{"formula": "a 4-layer stack of H-MoTe2 in AbA BaB AbA BaB stacking", "case": "sites lettered from the bottom, anions in capitals", "xc": "r²SCAN+rVV10", "remark": "not checked against measurements", "share of the conduction band minimum on layer 1 from the bottom [%]": 14, "share of the conduction band minimum on layer 2 from the bottom [%]": 36, "share of the conduction band minimum on layer 3 from the bottom [%]": 36, "share of the conduction band minimum on layer 4 from the bottom [%]": 14}
{"formula": "multilayer WSe2 with 4 layers arranged as AbA–BcB–CaC–AcA", "case": "sites lettered from the bottom, anions in capitals", "xc": "r²SCAN+rVV10", "remark": "not checked against measurements", "share of the conduction band minimum on layer 1 from the bottom [%]": 24, "share of the conduction band minimum on layer 2 from the bottom [%]": 38, "share of the conduction band minimum on layer 3 from the bottom [%]": 27, "share of the conduction band minimum on layer 4 from the bottom [%]": 11}
{"formula": "4-layer stack of InSe in AbbA BccB CaaC BccB stacking", "case": "sites lettered from the bottom, anions in capitals", "xc": "r²SCAN+rVV10", "remark": "not checked against measurements", "share of the conduction band minimum on layer 1 from the bottom [%]": 18, "share of the conduction band minimum on layer 2 from the bottom [%]": 30, "share of the conduction band minimum on layer 3 from the bottom [%]": 32, "share of the conduction band minimum on layer 4 from the bottom [%]": 20}
{"formula": "4-layer MoS2 slab with the stacking sequence AbA/BaB/AcA/CaC", "case": "sites lettered from the bottom, anions in capitals", "xc": "rev-vdW-DF2 with spin-orbit coupling", "remark": "not checked against measurements", "share of the conduction band minimum on layer 1 from the bottom [%]": 20, "share of the conduction band minimum on layer 2 from the bottom [%]": 46, "share of the conduction band minimum on layer 3 from the bottom [%]": 26, "share of the conduction band minimum on layer 4 from the bottom [%]": 8}
{"formula": "4-layer WS2 with AbA BaB AbA BaB stacking", "case": "sites lettered from the bottom, anions in capitals", "xc": "HSE06 on r²SCAN+rVV10 geometries", "remark": "not checked against measurements", "share of the conduction band minimum on layer 1 from the bottom [%]": 14, "share of the conduction band minimum on layer 2 from the bottom [%]": 36, "share of the conduction band minimum on layer 3 from the bottom [%]": 36, "share of the conduction band minimum on layer 4 from the bottom [%]": 14}